DFT results

ellisite (Tl3AsS3) (R3m, no. 160) was studied in DFT (PBEsol), where its theoretical minimum vertical band gap equals 0.713 eV.
Within SevenNet-l3i5 (machine-learned potential), PdNiGaAl (P4mm, no. 99) (remark: doubtful: it relaxed to a cell whose proportions differ from the given one's by over 8%) is found to have a heat of formation of -0.6 eV/atom.
YFe3GaBi (P-6m2) (+3% uniaxial strain along [1-100], other dimensions held) was studied in DFT (PBEsol), where its DOS within ~0.4 eV of EF equals 0.679 states/eV per atom, its largest single-site spin moment (m_max) equals 2.150 μ_B, its strain-induced change in total energy equals 7.479 meV atom⁻¹ and its stress along the uniaxial loading direction (positive for tension) equals 4.589 GPa.
Within PET-OMat-S (machine-learned potential), ThFe2 (Fd-3m) is found to have a bulk modulus B of 69 GPa.
OsSbSe (P21/c) (+1.6% biaxial strain in the (001) plane) was studied in DFT (PBEsol) (remark: doubtful), where its orientationally averaged effective hole mass (harmonic average) equals 0.834 m₀.
Sn3SiO8 (R-3) was studied in MACE-MPA-0 (machine-learned potential), where its heat of formation equals -1.9 eV/atom.
Within MACE-MPA-0 (machine-learned potential), TiVO4 (I-4m2) (-2% biaxial strain in the (110) plane) is found to have a strain-induced change in total energy of 6.033 meV atom⁻¹ and a ⟨σ∥⟩ (tension positive) of -4.207 GPa.
Ag2Te (I4/mmm, no. 139) was studied in r2SCAN+rVV10, where its structural energy difference relative to the P21/c form equals 63.41 meV atom⁻¹.
ordered Hf0.5Zr0.5O2 (C2/m, no. 12) was studied in DFT (PBEsol) (remark: without LO-TO splitting), where its highest-frequency Γ mode without LO–TO splitting equals 768 1/cm.
Within PBEsol0, Sn2Ge2SSeTe2 (Pm, no. 6) is found to have a theoretical electronic band gap of 1.1 eV.
Within DFT (PBEsol), Sn2HfZrO6 (R3m, no. 160) is found to have an average volume per atom of 14 Å3/atom.
Within DFT (r2SCAN), GeSb2Se4 (I-4m2, no. 119) (at a pressure of 1 GPa) is found to have an a-axis length of 5.665 Å, a lattice parameter c of 11.18 Å, a mass per unit volume of 5.850 g/cc, an average nearest-neighbor distance ⟨dNN⟩ of 2.802 Å, a minimum first-shell distance around Se of 2.762 Å and a distance from Se to its farthest first-shell neighbor of 2.836 Å.
Within SCAN, AlBN2 (P3m1, no. 156) is found to have a heat of formation of -1.1 eV/atom.
Rb4Ca3CdCl12 (Im-3m) (+1.5% uniaxial strain along [001]) was studied in DFT (PBEsol) (remark: doubtful), where its orientationally averaged effective hole mass (harmonic average) equals 1.549 m₀.
Cd4SSe2Te (P3m1, no. 156) was studied in DFT (PBEsol), where its elastic constant C44 equals 12.02 GPa, its VRH Poisson's ratio equals 0.371, its longitudinal acoustic velocity (polycrystalline average) equals 3.543 km s⁻¹, its transverse sound velocity vt of the polycrystalline aggregate equals 1.605 km s⁻¹ and its θD from the mean sound velocity equals 174.8 K.
SmSbTe (P4/nmm, no. 129) (+2.25% shear, axes [110] and [001]) was studied in DFT (r2SCAN), where its magnetic moment equals 1.8 μ_B/atom.